five-coordinate site of α-AlF₃(011̄2), reaction AlI2* + F* + HI(g) → AlI3* + HF(g) at a top Al atom (originally bonded to 5 F), 1.92 nm² slab cell
functional: ωB97M-V//r2SCAN+rVV10
remark: not checked against measurements; a state may be metastable
ΔE_rxn for the ligand-uptake step: 1.67 eV

amorphous Al2O3 with 7.2 F per nm², reaction Al(acac)* + F* + Sn(acac)2(g) → Al(acac)2* + SnF(acac)(g) at a top Al atom (originally bonded to 2 O and 2 F), 1.11 nm² cell
functional: HSE06-D3(BJ)//r2SCAN+rVV10
remark: not checked against measurements; crowded by its periodic images; one patch of a glass that a learned potential made; the surface is metastable, as it has a lower form
ΔE_rxn for the ligand-uptake step: -0.39 eV